Simulation summary

polar o-phase (Pca21) ZrO₂ (111) film with 5 layers of metal ions and vacuum on both sides, polar c axis, 1 O replaced with Cl (2 Cl per O) on each face of a 46 Å² surface cell
functional: r²SCAN on r²SCAN+rVV10 geometries
remark: not checked against measurements; includes the effect of the field from its faces' net charge; it may have no barrier to the lower form; only metastable
surface excess energy per unit area, averaged over the top and bottom surfaces and referenced to the crystal and free HCl and H₂O at 0 K: 0.718 J/m²
ΔE vs. bulk m-phase (P21/c) and free HCl and H₂O at 0 K: 255.1 meV per cation
E_sub per substitution of 2 Cl for one O on the pristine slab, using HCl and producing H₂O (negative when energetically favoured): -1.800 eV

isolated slab with 6 metal-atom layers built from bulk P42/nmc Hf₀.₅Zr₀.₅O₂ in the (001) orientation, indexed on a 3.6 × 3.6 × 5.2 Å cell, Hf and Zr in alternate planes, in-plane lattice relaxed, with areas as cut, bare
functional: HSE06 on r²SCAN+rVV10 geometries
remark: not checked against measurements; the film left that phase as it relaxed, and what it became depends on the search
slab energy in excess of the bulk crystal divided by the total area of both surfaces: 0.806 J/m²
relative energy ΔE referenced to monoclinic P21/c bulk: 339.3 meV per cation
abs(E_vac(top face) − E_vac(bottom face)): 0.00 eV

polar o-phase (Pca21) HfO₂ (011) film with 8 layers of metal ions and vacuum on both sides, polar direction [001], 1×2 periodicity, OH⁻/H⁺ adsorbed on the positive/negative surface, 1 of each ion per 74 Å² cell
functional: r²SCAN+rVV10
remark: not checked against measurements; includes the effect of the field from its faces' net charge
slab energy in excess of the bulk crystal and free H₂O at 0 K, divided by the total area of both surfaces: 1.786 J/m²
formation energy relative to monoclinic P21/c bulk and gas-phase H₂O at 0 K: 562.2 meV per cation

free-standing (0001) film of 4 cation layers cut from hexagonal (P-3m1) La2O3, Miller indices referred to a 3.9 × 3.9 × 6.1 Å cell, 2×2 surface cell, 5 H₂O adsorbed per 53 Å² cell on each surface
functional: PBEsol on r²SCAN+rVV10 geometries
remark: not checked against measurements; the film left that phase as it relaxed, and what it became depends on the search; the phase may yet survive in DFT
slab energy in excess of the bulk crystal and free H₂O at 0 K, divided by the total area of both surfaces: -0.993 J/m²
energy relative to the bulk hexagonal (P-3m1) phase and free H2O at 0 K: -414.0 meV per cation